When SrAsH(110) surface (space group P2$_{1}$/m, #11) (d$_{slab}$ = 15.8 Å) is calculated with r2SCAN+D3(BJ)+SOC, the ionisation energy is 3.70 eV.

We ran r2SCAN+rVV10+SOC on a neutral B interstitial in La$_{3}$Rh$_{9}$B$_{2}$Ge (space group P$\bar{3}$m1, #164) (cell size N$_{atoms}$ = 30) and found that its density of electronic states g(E) within roughly 0.4 eV on either side of the Fermi level is 0.341 states/eV per atom.

When Mg$_{5}$In$_{2}$Ga(100) surface (space group I4/mmm, #139) (d$_{slab}$ = 8.9 Å) is calculated with r2SCAN meta-GGA (remark: doubtful), the density of electronic states g(E) within roughly 0.2 eV on either side of the Fermi level is 0.360 states/eV per atom.

We ran r2SCAN meta-GGA on Co$_{3}$In$_{2}$O$_{8}$(110) surface (space group C2/m, #12) (d$_{slab}$ = 4.9 Å) and found that its largest local magnetic moment (spin contribution) is 1.839 Bohr magnetons.

When YMnAu4 (space group P4/mmm) is calculated with MACE-MPA-0 (machine-learned potential), the volume per atom is 19.4 Å³/atom.

We ran HSE06 hybrid DFT on a (100) surface slab of BaCuSF (thickness ~8 Å, H replacing the outermost F atoms) and found that its calculated minimum direct energy gap is 2.861 eV.

When Sn$_{4}$Te$_{5}$ (space group P$\bar{3}$m1, #164) is calculated with r2SCAN meta-GGA, the density of electronic states g(E) within roughly 0.4 eV on either side of the Fermi level is 0.452 states/eV per atom.

When CdPbAsP (space group Cc) is calculated with DFT (PBEsol), the shear modulus (VRH average) is 21.57 GPa, the modulus of elasticity (Hill average) is 56.92 GPa, the Hill-averaged Poisson ratio is 0.319, the v$_{L}$ (polycrystal) is 3.584 km s⁻¹, the transverse wave speed c$_{T}$ in a polycrystalline solid is 1.846 km s⁻¹ and the Debye temperature Θ$_{D}$ from the average sound velocity is 202.9 K.

We ran DFT (PBEsol) on HfCo6As4 (space group P-6m2) and found that its density of electronic states g(E) within roughly 0.4 eV on either side of the Fermi level is 0.742 states/eV per atom.

We ran r2SCAN meta-GGA on Ba$_{2}$CaAlGaP$_{4}$ (space group Cm, #8) and found that its volume per atom is 25.1 Å³/atom.

We ran r2SCAN meta-GGA on a Cu atom occupying a Ru lattice site (site 1 of 4) in Ru$_{7}$Ir$_{3}$ (space group P$\bar{6}$m2, #187) (14.3% Cu substitution) and found that its density of electronic states g(E) within roughly 0.4 eV on either side of the Fermi level is 0.888 states/eV per atom.

We ran r2SCAN meta-GGA on a neutral Sb-site vacancy in Ga$_{3}$AlP$_{3}$Sb (space group R3m, #160) (vs. pure elements, 32 atoms/cell) (remark: doubtful) and found that its formation enthalpy is 2.21 eV.

When rock-salt TiN (space group Fm-3m) is calculated with HSE06 hybrid DFT, the density of electronic states g(E) within roughly 0.4 eV on either side of the Fermi level is 0.323 states/eV per atom.

We ran DFT (PBEsol) on O substituting for N in ZrNbCN (space group P3m1) (11.1% O) and found that its density of electronic states g(E) within roughly 0.4 eV on either side of the Fermi level is 0.258 states/eV per atom.

When a neutral Al-on-Cu antisite defect (6-fold site) in LuCuAl (space group P31m, #157) (vs. pure elements, 27 atoms/cell) is calculated with HSE06 hybrid DFT (remark: doubtful: it includes the strain energy of another functional's geometry), the formation enthalpy is 0.46 eV.

We ran r2SCAN meta-GGA on a neutral Ga-site vacancy (5-fold site) in Sr$_{2}$Pt$_{4}$NiGa$_{3}$ (space group P$\bar{4}$m2, #115) (cell size N$_{atoms}$ = 30) and found that its density of electronic states g(E) within roughly 0.4 eV on either side of the Fermi level is 0.504 states/eV per atom.

We ran optB88-vdW on a C atom occupying an O lattice site (site 3 of 4) in monoclinic LaTaO$_{4}$ (space group P2$_{1}$/c, #14) (6.25% C substitution) and found that its M$_{tot}$ per cell is 2 Bohr magnetons and its largest local magnetic moment (spin contribution) is 1.126 Bohr magnetons.

When a Pd atom occupying a Ni lattice site (next to 6 Al and 6 Ni) in Ni$_{5}$Al$_{3}$ (space group Cmmm, #65) (substituted fraction x = 1/20) is calculated with HSE06 hybrid DFT, the density of electronic states g(E) within roughly 0.4 eV on either side of the Fermi level is 0.293 states/eV per atom.

We ran optB88-vdW on Mg$_{2}$Zn$_{3}$Al$_{2}$(110) surface (space group C2/m, #12) (d$_{slab}$ = 11.1 Å) and found that its density of electronic states g(E) within roughly 0.2 eV on either side of the Fermi level is 0.345 states/eV per atom.

We ran HSE06 hybrid DFT on Bi substituting for Pd in MoSi2-type Ti2Pd (space group I4/mmm) (1 in 9) (remark: doubtful) and found that its substitution energy is 1.60 eV.

We ran rMS-RPBEl on NbAu2Ag (space group P4/mmm) and found that its density of electronic states g(E) within roughly 0.2 eV on either side of the Fermi level is 0.582 states/eV per atom and its mean Fermi velocity ⟨v$_{F}$⟩ is 6.018 10⁵ m/s.

When Y$_{2}$Sc$_{2}$Ge$_{2}$N (space group I4/mmm, #139) is calculated with SOGGA, the density of electronic states g(E) within roughly 0.2 eV on either side of the Fermi level is 0.796 states/eV per atom.

We ran HSE06 hybrid DFT on Mg$_{4}$As$_{7}$P (space group P1, #1) and found that its volume per atom is 26.4 Å³/atom.

We ran r2SCAN meta-GGA on SrCaCu$_{2}$O$_{4}$ (space group I4/mmm, #139) and found that its density of electronic states g(E) within roughly 0.4 eV on either side of the Fermi level is 0.183 states/eV per atom, its shear modulus (VRH average) is 73.40 GPa, its modulus of elasticity (Hill average) is 185.0 GPa, its mixing enthalpy with respect to P4/mmm SrCuO$_{2}$ and P4/mmm CaCuO$_{2}$ is 17.57 meV per atom, its Hill-averaged Poisson ratio is 0.260 and its v$_{L}$ (polycrystal) is 6.543 km s⁻¹.

When Nb$_{8}$RuAl$_{3}$C$_{4}$ (space group Imm2, #44) is calculated with rev-vdW-DF2 (remark: doubtful: it includes the strain energy of another functional's geometry), the heat of formation is -0.53 eV atom⁻¹.

When V$_{2}$Rh$_{3}$(001) surface (space group Immm, #71) (d$_{slab}$ = 6.9 Å) is calculated with r2SCAN meta-GGA, the mean nearest-neighbour (NN) spacing is 2.554 Å, the film thickness (nucleus to nucleus) is 5.224 Å and the shortest nearest-neighbor distance is 2.539 Å.

When a neutral Sn-site vacancy (site 1 of 4) in Sn$_{4}$GeS$_{4}$Se (space group Cm, #8) (cell size N$_{atoms}$ = 30) is calculated with r2SCAN meta-GGA, the calculated gap between the highest occupied and lowest unoccupied levels is 0.000 eV.

We ran DFT (PBEsol) on Ag substituting for Zn in chalcopyrite ZnSnAs2 (space group I-42d) (1 in 8) and found that its substitution energy is 1.09 eV.

When a (110) surface slab of Al$_{2}$SbBi (thickness ~9 Å, P replacing the outermost Bi atoms) is calculated with HLE17, the calculated minimum direct energy gap is 1.414 eV.

We ran optB88-vdW on a neutral Sn-on-Ge antisite defect in Ru$_{2}$GeSn (space group P4/mmm, #123) (vs. pure elements, 32 atoms/cell) (remark: doubtful: it includes the strain energy of another functional's geometry) and found that its formation enthalpy is 1.24 eV.

We ran HSE06 hybrid DFT on BaTiP2 (space group P4/nmm) and found that its density of electronic states g(E) within roughly 0.4 eV on either side of the Fermi level is 0.086 states/eV per atom.

We ran r2SCAN meta-GGA on Cd substituting for Y (site 2 of 2) in YSi3 (space group I4/mmm) (1 in 8) (remark: doubtful) and found that its density of electronic states g(E) within roughly 0.4 eV on either side of the Fermi level is 0.346 states/eV per atom.